1. Zn7Pt4Ca3 (space group P-1, triclinic), point defect Ta_Ca (18-fold site), 1 in 6: r2SCAN+SOC (remark: doubtful: it includes the strain energy of another functional's geometry) ΔE_sub 2.33 eV
2. TiHf3Te8, point defect Bi_Te (next to 3 Hf) in a sheet, 1 in 24: PET-MAD-S 1.6 (machine-learned potential) ΔE_sub 1.91 eV